Calculated properties

reaction Rh(C2H4)(acac)* → Rh(acac)* + C2H4* on Rh(100), acac: acetylacetonate by harmonic transition-state theory on r2SCAN+rVV10//rev-vdW-DF2 (remark: the same calculation in rev-vdW-DF2 missed its lab check on barriers) → log10 k_f(200 °C) in s⁻¹ 6.4, log10 k_f(300 °C) in s⁻¹ 7.5, log10 k_f(400 °C) in s⁻¹ 8.2, lg(k_rev/s⁻¹) at 300 °C, site-normalised, unit coverages 8.3